Computed values

Formula; Symmetry; Theory; Mean bond length between the Sb site and its 2 nearest neighbours [angstrom]
C7H5Sb; Pc; r2SCAN+D3(BJ); 2.046